Simulation summary

Crystal & Symmetry & Case & Method & IP [eV] \\
\hline
Ga$_2$GeO$_5$ & Pnnm, No. 58 & (110) face & DFT (r2SCAN) & 7.91 \\
Ti$_3$GeO$_8$ & P2/m, No. 10 & (201) face & DFT (r2SCAN) & 7.82 \\